Q: What does DD-PBE0 on HSE06 geometries give for Zn on Ga's site next to Zn on Ga's site in InGaZnO4 (P2/m) (Ga and Zn ordered in rows, charge 0, spin 1, about C2h symmetry, nucleus: O with 1 Zn at 1.93 Å and 3 In at 2.17 to 2.20 Å, 2.92 Å from the atom with the most spin, mean of 2 alike)?
A: The isotropic ¹⁷O hyperfine constant A_iso is -3.46 MHz, the anisotropic part b of the ¹⁷O hyperfine interaction (A∥ = a_iso + 2b) is -3.45 MHz, the eQV_zz/h at the ¹⁷O nucleus is -0.99 MHz and the site spin magnetisation (Voronoi-cell integration) is 0.041 electrons.